Calculated properties

compound & symmetry & theory & onset of direct absorption at 1 per μm [eV] & calculated onset above band gap [eV] & onset of direct absorption at 10 per μm [eV] & direct absorption at 589 nm [per μm] & efficiency of an ideal solar cell 0.5 μm thick by direct absorption [%] \\
\hline
orthorhombic TiNbO$_{4}$(OH) & Pnma & r2SCAN+rVV10 shifted to the HSE06 gap & 4.86 & 0.23 & 4.97 & 0.00 & 0.0 \\